Computed values

Cu2TlIn5P4S4 (space group I-42m); MACE-MPA-0 (machine-learned potential); lowest optical phonon frequency at Γ (imaginary shown as negative) 45.46 cm⁻¹
WTi8 (space group I4/mmm, no. 139); HSE (remark: doubtful: it includes the strain energy of another functional's geometry); enthalpy of formation 0.2 eV/atom
Ti5Ni6Al (space group Immm, no. 71); r2SCAN+rVV10; atomic volume 13 A^3/atom
Fe5Pt4Mn (space group P4/mmm, no. 123); HSE; net magnetic moment μ 2.2 μB per atom
CeZnGe (space group P6_3/mmc, no. 194); optB86b-vdW; atomic volume 21 A^3/atom
Ag2ZnSiSe2Te2 (space group C2, no. 5), uniaxial [100] strain of -1%; r²SCAN; ΔE vs. the undeformed cell 0.358 meV/atom; tension-positive uniaxial stress -0.416 GPa
Sc5SiS4 (space group I4/m, no. 87); r²SCAN; atomic volume 18 A^3/atom
Ga2STe2 (space group Imm2, no. 44), +0.75% (100) biaxial strain; r²SCAN; direction-averaged hole mass m_h (harmonic mean) 0.444 m₀; ΔE vs. the undeformed cell 0.573 meV/atom; average in-plane stress (σ_xx + σ_yy)/2 (tensile > 0) 0.525 GPa